First-principles data

We ran DFT (LDA) on ordered Mg0.5Zn0.5Cl2 (C2/m) (remark: doubtful: it includes the strain energy of another functional's geometry) and found that its formation energy is -1.68 eV/atom.
When HgS (P3221) is measured, the formation enthalpy is -58 kJ/mol (α). When cinnabar (HgS) is calculated with PET-OMAD-S+D3(BJ) (machine-learned potential), the formation energy is -0.26 eV/atom.
We ran vdW-DF on a sheet of matlockite-type PbFBr (1-layer slab) and found that its formation energy is -1.90 eV/atom.
When Rb2Pd3Se4 (Fddd) is calculated with PET-OMAD-S+D3(BJ) (machine-learned potential), the formation energy is -0.67 eV/atom.
When a sheet of Hf2TiS3Se3 (Cm) (1 layer) is calculated with r2SCAN+D3(BJ), the formation energy is -1.55 eV/atom.
We ran SCAN on BaSrCa2F8 (P2/m) (remark: doubtful: it includes the strain energy of another functional's geometry) and found that its formation energy is -4.20 eV/atom.
When ordered Mg0.5Zn0.5O (Cm) is calculated with DFT (PBEsol), the formation energy is -2.10 eV/atom.
When a sheet of TiPtSeS2Te is calculated with WC (remark: doubtful: it includes the strain energy of another functional's geometry), the formation energy is -0.72 eV/atom.
When La2Zn6Sn3 (P-62m) is calculated with vdW-DF2, the formation energy is -0.26 eV/atom.
When ZnCd2Ga2GeO8 (Cm) is calculated with PBE+D3(BJ) (remark: doubtful: it includes the strain energy of another functional's geometry), the formation energy is -1.48 eV/atom.
When a sheet of HfZrSe6 is calculated with DFT (r2SCAN), the formation energy is -1.19 eV/atom.
When a sheet of PbSnI6 (R3) (1-layer slab) is calculated with MACE-MPA-0+D3(BJ) (machine-learned potential), the formation energy is -0.71 eV/atom.